## trigonal MgLaAlPb2 intermetallic (P3m1)
r²SCAN results
remark: without LO-TO splitting
highest phonon wavenumber at q = 0 (without LO–TO splitting): 237 cm^-1

## rhombohedral AlIn4PSb4 (R3m)
GGA-PBEsol results
remark: without LO-TO splitting
highest phonon wavenumber at q = 0 (without LO–TO splitting): 311 cm^-1

## trigonal SeTeZr (P-3m1)
rVV10 results
remark: without LO-TO splitting
highest phonon wavenumber at q = 0 (without LO–TO splitting): 230 cm^-1

## monoclinic ordered CdS0.75Te0.25 (Cm), -1.5% uniaxial strain along [100]
Stillinger-Weber (force field) results
remark: without LO-TO splitting
highest phonon wavenumber at q = 0 (without LO–TO splitting): 369 cm^-1

## tetragonal iron disilicide (FeSi2) (P4/mmm), -2% uniaxial strain along [001]
LDA results
remark: without LO-TO splitting
highest phonon wavenumber at q = 0 (without LO–TO splitting): 598 cm^-1

## alpha-beryllia, +2.25% shear strain between [1-100] and [11-20]
r²SCAN results
remark: without LO-TO splitting
highest phonon wavenumber at q = 0 (without LO–TO splitting): 897 cm^-1
lab value: unstrained BeO (bromellite, P63mc): highest zone-centre phonon = 1097 cm⁻¹ (Raman)

## hexagonal ZrPtGa intermetallic (P63/mmc), +1.5% uniaxial strain along [11-20], other dimensions held
r²SCAN results
remark: without LO-TO splitting
highest phonon wavenumber at q = 0 (without LO–TO splitting): 250 cm^-1

## triclinic LaLu3S8 (lanthanum lutetium sulfide) (P1)
r²SCAN results
remark: without LO-TO splitting
highest phonon wavenumber at q = 0 (without LO–TO splitting): 513 cm^-1

## monoclinic LiScBr4 (lithium scandium bromide) (P2/m)
PET-OMAD-S+D3(BJ) (machine-learned potential) results
remark: without LO-TO splitting
highest phonon wavenumber at q = 0 (without LO–TO splitting): 332 cm^-1

## In3PAs2 (Imm2)
GFN1-xTB (tight binding) results
remark: without LO-TO splitting
highest phonon wavenumber at q = 0 (without LO–TO splitting): 326 cm^-1

## cubic PdMn7 intermetallic (Fm-3m)
HISS results
remark: doubtful; without LO-TO splitting
highest phonon wavenumber at q = 0 (without LO–TO splitting): 216 cm^-1

## MgTaRh2 (I4/mmm)
PET-OMat-S (machine-learned potential) results
remark: without LO-TO splitting
highest phonon wavenumber at q = 0 (without LO–TO splitting): 317 cm^-1

## trigonal BGaInP3 (P3m1), -1% uniaxial strain along [0001]
GGA-PBEsol results
remark: without LO-TO splitting
highest phonon wavenumber at q = 0 (without LO–TO splitting): 732 cm^-1

## BaNb2O6 (Pbam)
r²SCAN results
remark: without LO-TO splitting
highest phonon wavenumber at q = 0 (without LO–TO splitting): 837 cm^-1

## rhombohedral ordered Si0.3Ge0.7 (R3m), -2% biaxial strain in the (0001) plane
PET-OMat-S (machine-learned potential) results
remark: without LO-TO splitting
highest phonon wavenumber at q = 0 (without LO–TO splitting): 477 cm^-1

## CuF3 (P6322), -2% biaxial strain in the (10-10) plane
PET-MAD-S 1.6 (machine-learned potential) results
remark: without LO-TO splitting
highest phonon wavenumber at q = 0 (without LO–TO splitting): 552 cm^-1

## AlB2-type zirconium diboride, -0.8% uniaxial strain along [1-100]
HSE results
remark: without LO-TO splitting
highest phonon wavenumber at q = 0 (without LO–TO splitting): 826 cm^-1

## NiAs-type CuSn (P63/mmc), +1.2% biaxial strain in the (10-10) plane
r²SCAN results
remark: without LO-TO splitting
highest phonon wavenumber at q = 0 (without LO–TO splitting): 215 cm^-1

## Na3TeO3F3 (R3), at 12 GPa
HSE results
remark: without LO-TO splitting
highest phonon wavenumber at q = 0 (without LO–TO splitting): 872 cm^-1

## trigonal CGe4Sn3 (P3m1), at 3 GPa
GFN1-xTB (tight binding) results
remark: without LO-TO splitting
highest phonon wavenumber at q = 0 (without LO–TO splitting): 680 cm^-1

## orthorhombic V2Co3 intermetallic (Immm), at 12 GPa
GGA-PBEsol results
remark: without LO-TO splitting
highest phonon wavenumber at q = 0 (without LO–TO splitting): 318 cm^-1

## trigonal CsLiCdS2 (cesium lithium cadmium sulfide) (P3m1)
GGA-PBEsol results
remark: without LO-TO splitting
highest phonon wavenumber at q = 0 (without LO–TO splitting): 322 cm^-1

## tetragonal BiGa2Sb (I-42d)
GGA-PBEsol results
remark: without LO-TO splitting
highest phonon wavenumber at q = 0 (without LO–TO splitting): 209 cm^-1

## orthorhombic ZnCuAl intermetallic (Ama2)
GGA-PBEsol results
remark: without LO-TO splitting
highest phonon wavenumber at q = 0 (without LO–TO splitting): 308 cm^-1